{"compound": "PtRuSc₂", "space_group": "No. 123", "method": "r²SCAN", "B_0 [GPa]": 155}
{"compound": "YAg2In4", "space_group": "P4/mmm", "method": "GGA-PBEsol", "B_0 [GPa]": 71}
{"compound": "Rh₅Mo", "space_group": "No. 189", "method": "GGA-PBEsol", "B_0 [GPa]": 302}
{"compound": "ZrTa3Ga2", "space_group": "Fmm2", "method": "PET-OMat-S (machine-learned potential)", "B_0 [GPa]": 156}
{"compound": "Zn₃Ni₂Zr", "space_group": "No. 191", "method": "GGA-PBEsol", "B_0 [GPa]": 151}
{"compound": "AlGaSeS", "space_group": "No. 156", "method": "PET-OMAD-S+D3(BJ) (machine-learned potential)", "B_0 [GPa]": 40}
{"compound": "BiBa₂SbO₂Te₃", "space_group": "No. 8", "method": "MACE-MPA-0 (machine-learned potential)", "B_0 [GPa]": 30}
{"compound": "Zn₃Hg₄CdTe₈", "space_group": "No. 160", "method": "GGA-PBEsol", "B_0 [GPa]": 44}
{"compound": "Pt₆HfSi₄", "space_group": "No. 187", "method": "PET-OMat-S (machine-learned potential)", "B_0 [GPa]": 188}
{"compound": "Cs2RhF5", "space_group": "P4/mmm", "method": "HSEsol", "B_0 [GPa]": 27}
{"compound": "In₂SrBaO₆", "space_group": "No. 225", "method": "SOGGA", "B_0 [GPa]": 114}
{"compound": "TaW2MoP4", "space_group": "P-6m2", "method": "PET-OMat-S (machine-learned potential)", "B_0 [GPa]": 216}
{"compound": "Zn7S2Se2Te3", "space_group": "R3m", "method": "GGA-PBEsol", "B_0 [GPa]": 60}
{"compound": "AlGa₃P₃Sb", "space_group": "No. 160", "method": "GGA-PBEsol", "B_0 [GPa]": 72}
{"compound": "AlGaCu₂O₄", "space_group": "No. 58", "method": "GGA-PBEsol", "B_0 [GPa]": 175}
{"compound": "Al4PAs2Sb", "space_group": "R3m", "method": "PET-OMat-S (machine-learned potential)", "B_0 [GPa]": 63}